[an estimate of Ce³⁺'s light (r2SCAN+U ΔSCF and a learned potential's force constants, scaled to measurement)] Gd1 O4 Rb2 Sc1 (space group Pbcn, #60): estimated Ce³⁺ 5d→4f emission energy = 1.82 eV
[r²SCAN] Zr2Ge3 (space group Pmmn): volume = 18.6 Å3/atom